r2SCAN on r2SCAN+rVV10 geometries run on slab model of the monoclinic Hf0.5Zr0.5O2 (-111) surface (P21/c, free-standing, 5 cation layers), hafnium and zirconium occupying alternate planes, 1 H2O added to each face of the 44 Å² cell (remark: not checked against measurements) finished: relative energy (references: bulk monoclinic P21/c and free H2O, 0 K) = 178.9 meV per cation